{"formula": "SnSTe", "sg": "P3m1", "xc": "LDA", "density of states within about 0.4 eV of the Fermi level [states/eV per atom]": 0.357}